Simulation summary

Within r2SCAN meta-GGA, an O vacancy with added N near the interface of amorphous Al2O3 on bixbyite In2O3(001) (1.2 Å into the amorphous Al2O3 from interface 1) (remark: one site in one model; shallow levels aren't counted) is found to have a q_stable (E_F = E_VBM of bixbyite In2O3) of 3 e and a charge state of lowest formation energy with E_F at the CBM of In2O3 in the bixbyite structure of 0.00 e.